{"compound": "gadolinium replacing hafnium paired with a vacancy of oxygen at the 180-degree domain wall on (010) in polar orthorhombic (Pca21) Hf₀.₅Zr₀.₅O₂", "system": "with the tetragonal pattern reversed and the polar layers in register, which is locally Pbca, cations ordered in planes that alternate along c, charge +1, defect at (0, 0, 0) and (0.25, -0.25, -0.25) of the non-polar parent's cell, 3-fold O site, one defect per 53 Å² of wall", "method": "r2SCAN+rVV10", "remark": "not checked against measurements; the defect partly reverses its neighbours; the defect changes its form as the wall passes; a layer can be half reversed, so the wall's places are only nominal; the defect's form is only metastable; uncorrected for its images' field, which can attract the wall", "binding energy to the wall (positive if they attract) [eV]": -0.057}
{"compound": "nitrogen substituted for oxygen at the head-to-tail 90° domain wall on the (011) plane of Hf₀.₅Zr₀.₅O₂ (space group Pca2_1)", "system": "a twin that exchanges b and c, by the operation (a,c,b), cations ordered in planes that alternate along a, charge -1, defect at (0.25, 0.75, 0.75) of the non-polar parent's cell, 3-fold O site, one defect per 75 Å² of wall", "method": "PBEsol on r2SCAN+rVV10 geometries", "remark": "not checked against measurements; the periodic cell distorts the wall's potential step; the wall slides freely from some places; uncorrected for its images' field, which can attract the wall", "binding energy to the wall (positive if they attract) [eV]": 0.114}
{"compound": "wurtzite AlN with Mg replacing Al at the 180° domain wall on (213̄0)", "system": "an IDB* with a kink every 2½ cells, whose step moves those kinks, charge -1, one defect per 82 Å² of wall", "method": "r2SCAN on r2SCAN+rVV10 geometries", "remark": "not checked against measurements; uncorrected for its images' field, which can attract the wall", "binding energy to the wall (positive if they attract) [eV]": 0.064, "size of its energy difference between the two domains [eV]": 0.000}
{"compound": "wurtzite AlN with Si replacing Al at the 180° domain wall on (101̄0)", "system": "the zigzag inversion boundary IDB*, at +2% biaxial strain across the polar axis, charge +1, one defect per 93 Å² of wall", "method": "r2SCAN+rVV10", "remark": "not checked against measurements; uncorrected for its images' field, which can attract the wall", "binding energy to the wall (positive if they attract) [eV]": 0.078, "size of its energy difference between the two domains [eV]": 0.000}
{"compound": "proton bound to O at the 180° domain wall on (100) in tetragonal PbTiO3", "system": "with a and b clamped to SrTiO3, charge +1, defect at (0, 0.5, 0.5) of the non-polar parent's cell, one defect per 65 Å² of wall", "method": "r2SCAN on r2SCAN+rVV10 geometries", "remark": "not checked against measurements; uncorrected for its images' field, which can attract the wall", "binding energy to the wall (positive if they attract) [eV]": 0.207, "size of its energy difference between the two domains [eV]": 0.000}
{"compound": "substitutional Ce_Hf defect at the (010) 180° domain wall of Pca2_1 Hf₀.₅Zr₀.₅O₂", "system": "with the tetragonal pattern reversed and the polar layers in register, which is locally Pbca, cations ordered in planes that alternate along c, charge 0, defect at (0, 0, 0) of the non-polar parent's cell, one defect per 53 Å² of wall", "method": "LDA on r2SCAN+rVV10 geometries", "remark": "not checked against measurements", "binding energy to the wall (positive if they attract) [eV]": 0.012, "size of its energy difference between the two domains [eV]": 0.001}
{"compound": "vacancy on the O sublattice at the 180° ferroelectric domain wall on (010) in polar orthorhombic (Pca2₁) HfO₂", "system": "with the tetragonal pattern kept and the polar layers in register, charge +1, defect at (0.25, 0.75, 0.25) of the non-polar parent's cell, 3-fold O site, one defect per 53 Å² of wall", "method": "r2SCAN+rVV10", "remark": "not checked against measurements; a lower form on the path isn't counted; uncorrected for its images' field, which can attract the wall", "binding energy to the wall (positive if they attract) [eV]": 0.080}
{"compound": "H in place of O at the 180° domain wall on (010) in polar orthorhombic (Pca21) HfO2", "system": "with the tetragonal pattern reversed and the polar layers in register, which is locally Pbca, charge +1, defect at (0.25, 0.75, 0.25) of the non-polar parent's cell, 3-fold O site, one defect per 53 Å² of wall", "method": "r2SCAN+rVV10", "remark": "not checked against measurements; uncorrected for its images' field, which can attract the wall", "binding energy to the wall (positive if they attract) [eV]": 0.001, "size of its energy difference between the two domains [eV]": 0.000}
{"compound": "substitutional La_Hf defect at the (010) 180° domain wall of Pca2_1 HfO₂", "system": "with the tetragonal pattern kept and the polar layers in register, charge -1, defect at (0, 0, 0) of the non-polar parent's cell, one defect per 106 Å² of wall", "method": "PBEsol on r2SCAN+rVV10 geometries", "remark": "not checked against measurements; uncorrected for its images' field, which can attract the wall", "binding energy to the wall (positive if they attract) [eV]": 0.225, "size of its energy difference between the two domains [eV]": 0.001}
{"compound": "Ta in place of Al at the 180° domain wall on (10-10) in wurtzite AlN", "system": "the zigzag inversion boundary IDB*, charge +2, one defect per 185 Å² of wall", "method": "LDA on r2SCAN+rVV10 geometries", "remark": "not checked against measurements; uncorrected for its images' field, which can attract the wall", "binding energy to the wall (positive if they attract) [eV]": 0.114, "size of its energy difference between the two domains [eV]": 0.000}
{"compound": "a vacancy of O at the 180° domain wall on (010) in polar orthorhombic (Pca21) Hf0.5Zr0.5O2", "system": "with the tetragonal pattern reversed and the polar layers in register, which is locally Pbca, cations ordered in planes that alternate along c, at +1% biaxial strain across the polar axis, charge +2, defect at (0.25, 0.75, 0.25) of the non-polar parent's cell, 3-fold O site, one defect per 53 Å² of wall", "method": "HSE06 on r2SCAN+rVV10 geometries", "remark": "not checked against measurements; uncorrected for its images' field, which can attract the wall", "binding energy to the wall (positive if they attract) [eV]": -0.001, "size of its energy difference between the two domains [eV]": 0.000}
{"compound": "vacancy of Ba paired with a vacancy of O at the 180° domain wall on (100) in tetragonal BaTiO3", "system": "with a and b clamped to SrTiO3, charge 0, defect at (0, 0, 0) and (-0.5, -0.5, 0) of the non-polar parent's cell, one defect per 65 Å² of wall", "method": "LDA on r2SCAN+rVV10 geometries", "remark": "not checked against measurements; the defect partly reverses its neighbours", "binding energy to the wall (positive if they attract) [eV]": 0.061, "size of its energy difference between the two domains [eV]": 0.000}
{"compound": "wurtzite GaN with Lu replacing Ga at the 180° domain wall on (213̄0)", "system": "an IDB* with a kink every 2½ cells, whose step moves those kinks, charge 0, one defect per 87 Å² of wall", "method": "HSE06 on r2SCAN+rVV10 geometries", "remark": "not checked against measurements", "binding energy to the wall (positive if they attract) [eV]": 0.100, "size of its energy difference between the two domains [eV]": 0.000}
{"compound": "Na in place of Ba at the 180° domain wall on (100) in tetragonal BaTiO3", "system": "with a and b clamped to SrTiO3, charge -1, defect at (0, 0, 0) of the non-polar parent's cell, one defect per 65 Å² of wall", "method": "HSE06 on r2SCAN+rVV10 geometries", "remark": "not checked against measurements; the defect partly reverses its neighbours; uncorrected for its images' field, which can attract the wall", "binding energy to the wall (positive if they attract) [eV]": 0.000, "size of its energy difference between the two domains [eV]": 0.000}
{"compound": "Y_Hf–V_O complex at the head-to-tail 90° (011) domain wall in orthorhombic Pca21 HfO₂", "system": "a twin that exchanges b and c, by the operation (a,c,b), charge +1, defect at (0.5, 0, 0.5) and (0.25, -0.25, 0.75) of the non-polar parent's cell, 3-fold O site, one defect per 74 Å² of wall", "method": "PBEsol on r2SCAN+rVV10 geometries", "remark": "not checked against measurements; the periodic cell distorts the wall's potential step; the wall slides freely from some places; uncorrected for its images' field, which can attract the wall", "binding energy to the wall (positive if they attract) [eV]": 0.881}
{"compound": "a vacancy of O at the 180° domain wall on (100) in polar orthorhombic (Pca21) ZrO2", "system": "with the tetragonal pattern reversed and the polar layers in register, charge +2, defect at (0.25, 0.25, 0.25) of the non-polar parent's cell, 4-fold O site, one defect per 51 Å² of wall", "method": "HSE06 on r2SCAN+rVV10 geometries", "remark": "not checked against measurements; the wall slides freely from some places; uncorrected for its images' field, which can attract the wall", "binding energy to the wall (positive if they attract) [eV]": 0.398}
{"compound": "substitutional N_O defect at the (010) 180° domain wall of Pca2_1 HfO₂", "system": "with the tetragonal pattern reversed and the polar layers in register, which is locally Pbca, at +1% biaxial strain across the polar axis, charge -1, defect at (0.25, 0.25, 0.25) of the non-polar parent's cell, 4-fold O site, one defect per 53 Å² of wall", "method": "r2SCAN+rVV10", "remark": "not checked against measurements; uncorrected for its images' field, which can attract the wall", "binding energy to the wall (positive if they attract) [eV]": 0.016, "size of its energy difference between the two domains [eV]": 0.000}
{"compound": "substitutional Nb_Zr defect at the (010) 180° domain wall of Pca2_1 ZrO₂", "system": "with the tetragonal pattern reversed and the polar layers in register, which is locally Pbca, charge +1, defect at (0, 0, 0) of the non-polar parent's cell, one defect per 54 Å² of wall", "method": "PBEsol on r2SCAN+rVV10 geometries", "remark": "not checked against measurements; uncorrected for its images' field, which can attract the wall", "binding energy to the wall (positive if they attract) [eV]": -0.005, "size of its energy difference between the two domains [eV]": 0.000}
{"compound": "wurtzite AlN with Be replacing Al at the 180° domain wall on (101̄0)", "system": "the zigzag inversion boundary IDB*, charge -1, one defect per 93 Å² of wall", "method": "r2SCAN on r2SCAN+rVV10 geometries", "remark": "not checked against measurements; uncorrected for its images' field, which can attract the wall", "binding energy to the wall (positive if they attract) [eV]": 0.160, "size of its energy difference between the two domains [eV]": 0.000}
{"compound": "yttrium replacing zirconium paired with a vacancy of oxygen at the 180-degree domain wall on (010) in polar orthorhombic (Pca21) ZrO₂", "system": "with the tetragonal pattern kept and the polar layers in register, charge +1, defect at (0, 0, 0) and (-0.25, -0.25, -0.25) of the non-polar parent's cell, 3-fold O site, one defect per 54 Å² of wall", "method": "r2SCAN on r2SCAN+rVV10 geometries", "remark": "not checked against measurements; the defect's form is only metastable; the wall slides freely from some places; uncorrected for its images' field, which can attract the wall", "binding energy to the wall (positive if they attract) [eV]": 1.112}
{"compound": "strontium replacing hafnium paired with a vacancy of oxygen at the 180-degree domain wall on (010) in polar orthorhombic (Pca21) Hf₀.₅Zr₀.₅O₂", "system": "with the tetragonal pattern kept and the polar layers in register, cations ordered in planes that alternate along c, charge 0, defect at (0, 0, 0) and (0.25, -0.25, 0.25) of the non-polar parent's cell, 3-fold O site, one defect per 53 Å² of wall", "method": "LDA on r2SCAN+rVV10 geometries", "remark": "not checked against measurements; the defect partly reverses its neighbours; the defect changes its form as the wall passes; a layer can be half reversed, so the wall's places are only nominal; the wall slides freely from some places; a lower form on the path isn't counted", "binding energy to the wall (positive if they attract) [eV]": 0.433}
{"compound": "Zr in place of Hf at the 180° domain wall on (010) in polar orthorhombic (Pca21) HfO2", "system": "with the tetragonal pattern kept and the polar layers in register, at +1% biaxial strain across the polar axis, charge 0, defect at (0, 0, 0) of the non-polar parent's cell, one defect per 53 Å² of wall", "method": "PBEsol on r2SCAN+rVV10 geometries", "remark": "not checked against measurements", "binding energy to the wall (positive if they attract) [eV]": 0.021, "size of its energy difference between the two domains [eV]": 0.000}
{"compound": "missing N atom at the 180° domain boundary on (213̄0) in wurtzite-phase AlN", "system": "an IDB* with a kink every 2½ cells, whose step moves those kinks, charge +1, one defect per 82 Å² of wall", "method": "r2SCAN+rVV10", "remark": "not checked against measurements; uncorrected for its images' field, which can attract the wall", "binding energy to the wall (positive if they attract) [eV]": 0.230, "size of its energy difference between the two domains [eV]": 0.000}
{"compound": "wurtzite AlN with As replacing N at the 180° domain wall on (101̄0)", "system": "the zigzag inversion boundary IDB*, charge 0, one defect per 93 Å² of wall", "method": "r2SCAN on r2SCAN+rVV10 geometries", "remark": "not checked against measurements", "binding energy to the wall (positive if they attract) [eV]": 0.038, "size of its energy difference between the two domains [eV]": 0.000}
{"compound": "gadolinium substituted for hafnium at the head-to-tail 90° domain wall on the (011) plane of HfO₂ (space group Pca2_1)", "system": "a twin that exchanges b and c, by the operation (a,c,b), charge -1, defect at (0.5, 0.5, 0) of the non-polar parent's cell, one defect per 74 Å² of wall", "method": "PBEsol on r2SCAN+rVV10 geometries", "remark": "not checked against measurements; the two domains differ here, though by symmetry they shouldn't; the periodic cell distorts the wall's potential step; the wall slides freely from some places; uncorrected for its images' field, which can attract the wall", "binding energy to the wall (positive if they attract) [eV]": 0.170}
{"compound": "F in place of O at the 180° domain wall on (010) in polar orthorhombic (Pca21) HfO2", "system": "with the tetragonal pattern kept and the polar layers in register, charge +1, defect at (0.25, 0.75, 0.25) of the non-polar parent's cell, 3-fold O site, one defect per 53 Å² of wall", "method": "PBEsol on r2SCAN+rVV10 geometries", "remark": "not checked against measurements; uncorrected for its images' field, which can attract the wall", "binding energy to the wall (positive if they attract) [eV]": -0.003, "size of its energy difference between the two domains [eV]": 0.008}
{"compound": "H⁺ bonded to N at the 180° (101̄0) domain wall in wurtzite AlN", "system": "the zigzag inversion boundary IDB*, charge +1, one defect per 185 Å² of wall", "method": "r2SCAN on r2SCAN+rVV10 geometries", "remark": "not checked against measurements; uncorrected for its images' field, which can attract the wall", "binding energy to the wall (positive if they attract) [eV]": 0.528, "size of its energy difference between the two domains [eV]": 0.000}
{"compound": "substitutional Sc_Hf defect at the (010) 180° domain wall of Pca2_1 HfO₂", "system": "with the tetragonal pattern kept and the polar layers in register, charge -1, defect at (0, 0, 0) of the non-polar parent's cell, one defect per 53 Å² of wall", "method": "PBEsol on r2SCAN+rVV10 geometries", "remark": "not checked against measurements; uncorrected for its images' field, which can attract the wall", "binding energy to the wall (positive if they attract) [eV]": 0.001, "size of its energy difference between the two domains [eV]": 0.001}
{"compound": "substitutional V atom occupying the Nb site at the (112̄0) wall between 180° domains in R3c LiNbO₃", "system": "the Y wall, charge 0, defect at (0, 0, 0) of the non-polar parent's rhombohedral cell, one defect per 82 Å² of wall", "method": "HSE06 on r2SCAN+rVV10 geometries", "remark": "not checked against measurements", "binding energy to the wall (positive if they attract) [eV]": -0.022, "size of its energy difference between the two domains [eV]": 0.002}
{"compound": "aluminum replacing hafnium paired with a vacancy of oxygen at the 180-degree domain wall on (010) in polar orthorhombic (Pca21) Hf₀.₅Zr₀.₅O₂", "system": "with the tetragonal pattern kept and the polar layers in register, cations ordered in planes that alternate along c, charge +1, defect at (0, 0, 0) and (-0.25, -0.25, 0.25) of the non-polar parent's cell, 3-fold O site, one defect per 53 Å² of wall", "method": "PBEsol on r2SCAN+rVV10 geometries", "remark": "not checked against measurements; the wall slides freely from some places; uncorrected for its images' field, which can attract the wall", "binding energy to the wall (positive if they attract) [eV]": 1.086}
{"compound": "wurtzite GaN with Si replacing Ga at the 180° domain wall on (213̄0)", "system": "an IDB* with a kink every 2½ cells, whose step moves those kinks, charge +1, one defect per 87 Å² of wall", "method": "r2SCAN+rVV10", "remark": "not checked against measurements; uncorrected for its images' field, which can attract the wall", "binding energy to the wall (positive if they attract) [eV]": 0.191, "size of its energy difference between the two domains [eV]": 0.000}
{"compound": "a vacancy of Ga paired with O in place of N at the 180° domain wall on (10-10) in wurtzite GaN", "system": "the zigzag inversion boundary IDB*, charge -2, defect at (0.333, 0.667, 0) and (-0.333, 0.333, 0) of the non-polar parent's cell, one defect per 99 Å² of wall", "method": "HSE06 on r2SCAN+rVV10 geometries", "remark": "not checked against measurements; uncorrected for its images' field, which can attract the wall", "binding energy to the wall (positive if they attract) [eV]": 0.670, "size of its energy difference between the two domains [eV]": 0.000}